First-principles data

Within DFT-PBE, CdGe3S4 (R3m, rhombohedral) (remark: doubtful: the cell and its end members may not have kept one structure) is found to have an enthalpy of mixing ΔH_mix from the R3m end members GeS and CdS of -8.284 meV/atom.